Calculated properties

Within r2SCAN meta-GGA, rhombohedral SrNiZnGa (R3m) (on the lattice of SrAgZnGa) (remark: without LO-TO splitting) is found to have an ω_max(Γ) of 171 cm⁻¹.

rhombohedral Sc₆InYN₈ (R3m) was studied in PET-OMat-S+D3(BJ) (machine-learned potential) (remark: without LO-TO splitting), where its ω_max(Γ) equals 638 cm⁻¹.

Within r2SCAN meta-GGA, MgZn4Se3Te2 (Cm) (+1% biaxial strain in the (001) plane) (remark: without LO-TO splitting) is found to have an ω_max(Γ) of 289 cm⁻¹.

tetragonal Ca₃Ag₂Al (P4/mmm) was studied in DFT (PBEsol) (remark: without LO-TO splitting), where its ω_max(Γ) equals 221 cm⁻¹.

trigonal TaV₂SiC₄ (P3m1) was studied in DFT (PBEsol) (remark: without LO-TO splitting), where its ω_max(Γ) equals 737 cm⁻¹.

BaPdZn2 (R-3m) was studied in HSE12s+SOC (remark: without LO-TO splitting), where its ω_max(Γ) equals 163 cm⁻¹.

Within r2SCAN meta-GGA, trigonal CdHgS₂ (P3m1) (remark: without LO-TO splitting) is found to have an ω_max(Γ) of 290 cm⁻¹.

NbSnS2Se2 (P-6m2) (at 1.5 GPa) was studied in rVV10 (remark: without LO-TO splitting), where its ω_max(Γ) equals 350 cm⁻¹.